Simulation summary

formula; symmetry; case; functional; remark; formation energy (charge +2, Fermi level at VBM) [eV]; formation energy (charge +1, Fermi level at VBM) [eV]; formation energy (charge 0, Fermi level at VBM) [eV]; formation energy (charge -1, Fermi level at VBM) [eV]; formation energy (charge -2, Fermi level at VBM) [eV]; defect formation energy E^f for a mid-gap Fermi level [eV]
4H-silicon carbide; #186; H replacing C, at the 2a Wyckoff position, CN = 4 (Si), d_avg = 1.89 Å, growth conditions most favourable for incorporation, Δμ(H) = -0.71 eV, Δμ(C) = -0.59 eV, zero = pure element; r2SCAN with HSE06 band edges; not checked against measurements; 2.17; 3.00; 5.02; 7.75; 11.07; 4.56